## O-Mo(NtBu)2(NMe2)* on amorphous HfO$_{2}$ (6.7 OH nm⁻²) formed from (tBuN)2(NMe2)2Mo and O-H* by HNMe2 elimination, reaction Mo(NtBu)2(NMe2)* + H2 → MoH(NtBu)(NHtBu)(NMe2)*, cell footprint 2.39 nm²
r2SCAN+rVV10 results
remark: one patch of a glass that a learned potential made; other bonds change too; the reference surface relaxed to a lower form
bond distance of the new H-N bond in the final state: 1.02 Å
bond distance of the new Mo-H bond in the final state: 1.71 Å

## bare TiN(100) slab, Mo(CO)6 adsorbed on a full inhibitor layer of acetylacetone (enol) (bound by Hacac → C5H7O2* + ½ H2; 3.4 per nm²), less one molecule per cell,, cell footprint 1.78 nm²
transition-state theory on optB88-vdW//r2SCAN+rVV10 results
remark: not checked against measurements; with estimated vibrations
base-10 logarithm of the rate constant for desorption of the intact molecule in s⁻¹ at 150 °C: 11.5
base-10 logarithm of the rate constant for desorption of the intact molecule in s⁻¹ at 250 °C: 12.5
base-10 logarithm of the rate constant for desorption of the intact molecule in s⁻¹ at 350 °C: 13.1

## clean (110) surface of tungsten, reaction HfI4 → HfI3* + I* at a full inhibitor layer of bis(dimethylamino)dimethylsilane (bound by SiMe2(NMe2)2 → SiC4H12N* + C2H6N*; 1.3 per nm²), 1.48 nm² periodic slab, gas held at 10 Pa
transition-state theory on optB88-vdW//r2SCAN+rVV10 results
remark: not checked against measurements; from a constrained structure, not a true saddle; the inhibitors move aside, over an unknown barrier; the rate leaves out the wait in a deeper state, so may be far too fast; the top may be a constrained point on the way into the layer; with estimated vibrations
log10 of the net turnover frequency in s⁻¹ at 250 °C, neglecting competing reactions: -10.1

## amorphous Si$_{3}$N$_{4}$ with surface densities of 4.3 NH$_{2}$ and 4.3 NH per nm², reaction N-H* + Mn(EtCp)2 → N-Mn(EtCp)* + EtCpH (Mn(EtCp)2 = bis(ethylcyclopentadienyl)manganese), 1.16 nm² periodic slab, gas held at 10 Pa
transition-state theory on rev-vdW-DF2//r2SCAN+rVV10 results
remark: this method missed its lab check on sticking probabilities; crowded by its periodic images; includes a change of spin, on which the methods differ by about 1 eV; its edge-sharing tetrahedra may be unusually reactive; one patch of a glass that a learned potential made; the slab has a lower form
E$_{a}$(from adsorbed state, 250 °C) in the Arrhenius rate law: 1.58 eV

## OH-terminated amorphous SiO$_{2}$ (4.1 OH nm⁻²), HfCl4 adsorbed on a full inhibitor layer of octylphosphonic acid (bound by OctPO3H2 + OH* → PC8H18O3* + H2O; 4.1 per nm²), less one molecule per cell,, cell footprint 1.45 nm²
transition-state theory on HSE06-D3(BJ)//r2SCAN+rVV10 results
remark: not checked against measurements; it binds more strongly between the inhibitors; one patch of a glass that a learned potential made; rates may be too high at low temperature; the reference layer relaxed to a lower form; the slab has a lower form; with estimated vibrations
activation energy for molecular desorption from the Arrhenius equation at 250 °C: 0.63 eV
base-10 logarithm of the rate constant for desorption of the intact molecule in s⁻¹ at 150 °C: 8.9
base-10 logarithm of the rate constant for desorption of the intact molecule in s⁻¹ at 250 °C: 10.4
base-10 logarithm of the rate constant for desorption of the intact molecule in s⁻¹ at 350 °C: 11.3

## Mo(110), with half a layer of O in threefold hollows (2×1), reaction Hf(NMe2)4 → C8H23HfN4* + H* (by C-H scission, on the surface's metal atoms; Hf(NMe2)4 = tetrakis(dimethylamido)hafnium) at a full inhibitor layer of aniline (bound by aniline → C6H6N* + ½ H2; 3.9 per nm²), 1.82 nm² cell
r2SCAN+rVV10 results
remark: the inhibitors move aside, over an unknown barrier
transition-state C–H distance (reacting atoms): 1.72 Å
transition-state H–Mo distance (reacting atoms): 2.12 Å
transition-state C–Mo distance (reacting atoms): 3.43 Å

## bare Cu(111), reaction SiH3(NSi2H6) → SiH3* + NSi2H6* at a full inhibitor layer of butanethiol (bound by BuSH → C4H9S* + ½ H2; 6.1 per nm²), 1.48 nm² cell
optB88-vdW//r2SCAN+rVV10 results
remark: not checked against measurements; an inhibitor lifts off the surface, over an unknown barrier; from a constrained structure, not a true saddle; includes a rearrangement of the surface; the inhibitors move aside, over an unknown barrier
transition-state energy referenced to the reactants at infinite separation: 3.13 eV
activation barrier relative to the adsorbed state: 3.62 eV
ΔE$_{TS}$ = E$_{TS}$(with inhibitor) − E$_{TS}$(without inhibitor), best site on each surface: 2.56 eV

## amorphous MoO3 with 4.1 OH per nm² (a model of molybdenum's native oxide), bis(ethylcyclopentadienyl)ruthenium adsorbed on a full inhibitor layer of pyridine (bound by pyridine → C5H4N* + H*; 2.0 per nm²), less one molecule per cell,, 1.46 nm² cell, gas at 10 Pa
transition-state theory on r2SCAN+rVV10 results
remark: not checked against measurements; one patch of a glass that a learned potential made; with estimated vibrations
log10 of the fractional coverage of physisorbed or chemisorbed intact molecules in equilibrium with the gas at 250 °C, not counting reactions: -5.7

## clean (0001) surface of ruthenium, reaction [C2H5S]* + Ru(tmm)(CO)3 → [C2H5S]Ru(tmm)(CO)2* + CO (Ru(tmm)(CO)3 = tricarbonyl(trimethylenemethane)ruthenium) at a full inhibitor layer of diethyl sulfide (bound by Et2S → C2H5S* + C2H5*; 2.5 per nm²), cell footprint 1.57 nm²
r2SCAN+rVV10 results
remark: an unconfirmed saddle
transition-state Ru–S distance (reacting atoms): 3.14 Å
transition-state Ru–C distance (reacting atoms): 2.50 Å

## uncovered cubic TaN(100) in a distorted form, full inhibitor layer of aniline (bound by aniline → C6H6N* + ½ H2), 1.54 nm² slab cell, inhibitor loading 3.9 molecules/nm²
RPBE//r2SCAN+rVV10 results
remark: r2SCAN+rVV10 missed its lab check on layers' densities and losses; its electronic state is in doubt
mean ΔE$_{rxn}$ per molecule: -0.18 eV

## clean (111) surface of platinum, reaction Ru(EtCp)(NC4H4) → Ru(EtCp)* + NC4H4* (Ru(EtCp)(NC4H4) = (ethylcyclopentadienyl)(pyrrolyl)ruthenium), cell footprint 1.07 nm²
rev-vdW-DF2//r2SCAN+rVV10 results
remark: r2SCAN+rVV10 missed its lab check on barriers; its electronic state is in doubt
transition-state energy referenced to the reactants at infinite separation: -1.27 eV

## hydroxylated w-ZnO(0001) with 5.6 bridging OH nm⁻², HfCl4 adsorbed on a full inhibitor layer of butanethiol (bound by BuSH + OH* → C4H9S* + H2O; 5.5 per nm²), less one molecule per cell,, cell footprint 1.44 nm²
ωB97M-V//r2SCAN+rVV10 results
remark: not checked against measurements; includes a rearrangement of the surface; the polar slab has an unscreened field
E$_{ads}$ of the molecule (negative = bound): -1.05 eV